DFT results

r2SCAN+rVV10 run on NbW2MoS8 (space group No. 156) finished: density ρ = 6.103 g/cm^3, avg. NN distance r_NN = 2.422 Å, unit cell dimension a = 3.212 Å, lattice constant c = 24.77 Å, mean S-site bond distance (CN = 3) = 2.422 Å